Task: estimate the hybrid DFT (HSE06) result for Gd2O2Se (#164) (uniaxial ε_[0001] = +1.5%, ε_⊥ = 0).
Answer: magnetic moment 2.80 μB per atom